{"compound": "gas-phase ion-pair formation e⁻ + n-C5H12 → CH3CHCH2CH2CH3⁺ + H⁻ + e⁻", "system": "parent molecule: pentane", "method": "CCSD(T)//ωB97X-D3(BJ)", "remark": "not checked against measurements", "0 K thermochemical threshold energy [eV]": 10.55}
{"compound": "gas-phase ion-pair formation e⁻ + SiH(OMe)2 → Si(OMe)2⁺ + H⁻ + e⁻", "method": "CCSD(T)//ωB97X-D3(BJ)", "remark": "not checked against measurements", "0 K thermochemical threshold energy [eV]": 9.56}